First-principles data

Task: estimate the optB88-vdW//rev-vdW-DF2 result for the reaction Ir(MeCp)(chd)(g) + 12 (CH3)2NNH2(g) → Ir(s) + 12 CH3NCH2(g) + 12 HCN(g) + 39/2 H2(g) (chd: 1,3-cyclohexadiene) (remark: this method missed its lab check, putting depositions too far uphill).
Answer: ZPE-uncorrected reaction energy (electronic energies only) 19.63 eV, reaction free energy at 200 °C with each gas at 1 bar -7.44 eV, reaction free energy at 300 °C with each gas at 1 bar -11.89 eV and reaction free energy at 400 °C with each gas at 1 bar -16.40 eV

Q: What does rev-vdW-DF2 give for the reaction Ru(acac)3(g) + 9 O2(g) → Ru(s) + 9 CO2(g) + 6 CO(g) + 21/2 H2(g) (acac: acetylacetonate) (remark: this method missed its lab check, putting depositions too far uphill)?
A: The ZPE-uncorrected reaction energy (electronic energies only) is -26.36 eV, the reaction free energy at 200 °C with each gas at 1 bar is -38.36 eV, the reaction free energy at 300 °C with each gas at 1 bar is -40.40 eV and the reaction free energy at 400 °C with each gas at 1 bar is -42.46 eV.

Q: What does rev-vdW-DF2 give for the reaction Mo((CH3)3CN)2(N(CH3)2)2(g) + 8 H2O(g) → Mo(s) + 2 CH3C(CH2)CH3(g) + 4 CO2(g) + 15 H2(g) + 2 N2(g) (remark: this method missed its lab check, putting depositions too far uphill)?
A: The ZPE-uncorrected reaction energy (electronic energies only) is 7.37 eV, the reaction free energy at 200 °C with each gas at 1 bar is -3.85 eV, the reaction free energy at 300 °C with each gas at 1 bar is -5.56 eV and the reaction free energy at 400 °C with each gas at 1 bar is -7.30 eV.

Q: What does r²SCAN+rVV10//rev-vdW-DF2 give for the reaction 1/2 [RhCl3]2(g) + 3/2 SiH4(g) → Rh(s) + 3/2 SiCl2(g) + 3 H2(g) (remark: this method missed its lab check, putting depositions too far uphill)?
A: The ZPE-uncorrected reaction energy (electronic energies only) is -1.50 eV, the reaction free energy at 200 °C with each gas at 1 bar is -3.13 eV, the reaction free energy at 300 °C with each gas at 1 bar is -3.43 eV and the reaction free energy at 400 °C with each gas at 1 bar is -3.74 eV.

Q: What does rev-vdW-DF2 give for the reaction Co(Me-amd)2(g) + Si2H6(g) → CoSi2(s) + HMe-amd(g) + CH3NCNCH3(g) + 1/2 C2H4(g) + 3 H2(g) (HMe-amd: N,N'-dimethylacetamidine, Me-amd: N,N'-dimethylacetamidinate) (remark: this method missed its lab check, putting depositions too far uphill)?
A: The ZPE-uncorrected reaction energy (electronic energies only) is -1.50 eV, the reaction free energy at 200 °C with each gas at 1 bar is -3.58 eV, the reaction free energy at 300 °C with each gas at 1 bar is -3.98 eV and the reaction free energy at 400 °C with each gas at 1 bar is -4.37 eV.

Task: estimate the optB88-vdW//rev-vdW-DF2 result for the reaction TiBr4(g) + 7/3 Al(CH3)2Cl(g) + 7/2 H2(g) → TiAl(s) + 4/3 AlBr3(g) + 14/3 CH4(g) + 7/3 HCl(g) (remark: this method missed its lab check, putting depositions too far uphill).
Answer: ZPE-uncorrected reaction energy (electronic energies only) 0.15 eV, reaction free energy at 200 °C with each gas at 1 bar 0.10 eV, reaction free energy at 300 °C with each gas at 1 bar 0.02 eV and reaction free energy at 400 °C with each gas at 1 bar -0.05 eV